DFT results

* tetragonal Ba2O5Ru (I4mm): r2SCAN E_form -2.06 eV atom⁻¹
* tetragonal As32Be15InSi16 (I-4): r²SCANh E_form -0.28 eV atom⁻¹
* tetragonal O32Si7TiZn16 (I-4): r²SCANh E_form -2.29 eV atom⁻¹
* Hf24ZnGe15 (Imm2): r2SCAN E_form -0.72 eV atom⁻¹
* orthorhombic GaIr2Sm2 (Immm): r2SCAN E_form -0.88 eV atom⁻¹
* tetragonal BrGaO3Sr2 (P4/nmm): r2SCAN E_form -2.64 eV atom⁻¹
* monoclinic MoNb3W (C2/m): r²SCAN+rVV10 E_form -0.08 eV atom⁻¹
* Ta13W3 (Amm2): r2SCAN E_form -0.03 eV atom⁻¹
* cubic BCa2Pt6 (Fm-3m): r2SCAN E_form -0.82 eV atom⁻¹
* Mg8Sc15InO32 (R-3m): PBE0 E_form -3.35 eV atom⁻¹
* HfV2O6 (Pbcn): r²SCAN+U E_form -2.93 eV atom⁻¹
* AlN (F-43m): r2SCAN E_form -1.61 eV atom⁻¹; vs experimental value: AlN (hexagonal, P63mc): formation enthalpy = -318 kJ/mol, or -1.648 eV/atom (298 K)
* Na4SiSe4 (Pnma): r²SCAN+rVV10 E_form -1.12 eV atom⁻¹
* monoclinic C6HfNb5 (C2/m): r2SCAN E_form -0.72 eV atom⁻¹
* trigonal Rh2Sn2Ti (P-3m1): r2SCAN E_form -0.60 eV atom⁻¹
* triclinic B24NbO48Sc7 (P1): r2SCAN E_form -2.82 eV atom⁻¹
* trigonal AsHgO3 (P-31m): r2SCAN E_form -1.05 eV atom⁻¹
* triclinic LiO48Sr7W16 (P1): r²SCAN+U E_form -2.42 eV atom⁻¹
* ZnBeO2 (I-42d): r2SCAN E_form -2.26 eV atom⁻¹
* AgHg2O2(NO3) (Pnma): r²SCAN+D4 E_form -0.39 eV atom⁻¹
* rhombohedral CaSe8Zr4 (R-3m): r²SCAN+rVV10 E_form -1.69 eV atom⁻¹
* tetragonal Cu15La16LiSb32 (I-42m): r²SCAN+rVV10 E_form -0.86 eV atom⁻¹
* orthorhombic C2LaNaO6 (Pmc21): r²SCAN+rVV10 E_form -2.36 eV atom⁻¹
* orthorhombic Se4SnSr2 (Ama2): r2SCAN E_form -1.54 eV atom⁻¹